At the r²SCAN level, the (10-13) surface plane of 6H hexagonal perovskite Ta2SrBa3O9 (remark: may be polar) shows a specific surface energy of 1.02 J/m2.

At the r²SCAN level, the (10-11) surface plane of Au2Pd3Ba (P6/mmm, hexagonal) shows a specific surface energy of 1.23 J/m2.